DFT results

At the HSE06 at r2SCAN's lattice level, a P–O defect pair (P_Si–O_i) in 4H-carborundum (P63mc) (4H polytype, charge +1, C1 symmetry, local vibrational mode: the 2nd highest of 3 found about its light atoms, mostly of atoms other than the defect's O and P, in a phonon gap) (remark: its lab check passed, but had no case like this; the defect has a further local mode, which wasn't calculated) shows a harmonic wavenumber of 719 cm-1.

At the r2SCAN+rVV10 level, a loss peak (mostly the Ge-H stretch of GeH bonded to three Si) in the infrared difference spectrum (after less before, reacting groups only, field normal to the surface, 20 cm-1 line width) of the step Cl* + H* → HCl(g) (at two bonded surface atoms (Si-Cl and Ge-H)) on Si(110) slab with H atoms on the remaining surface sites (1.3 nm² supercell) (remark: the product may have lower forms) shows a harmonic wavenumber of 2069 cm-1.